DFT results

Compound	Symmetry	Case	Theory	Result
scheelite-type EuMoO4	-	-	r²SCANh	atomic volume 14.1 Å3/atom
rock-salt LaAs	Fm-3m	(100) surface	r²SCAN+rVV10	E_surf 0.77 J m⁻²
Na6SrBr8	Fm-3m, no. 225	-	r²SCAN+rVV10	E_f -1.90 eV atom⁻¹
EuPd3O4	Pm-3n	-	r2SCAN meta-GGA	density ρ 8.91 g/cc; formation energy ΔEcp relative to the most competing phases -16 meV/atom; atomisation energy per atom 4.63 eV atom⁻¹; density of states at the Fermi energy 0.76 per eV per atom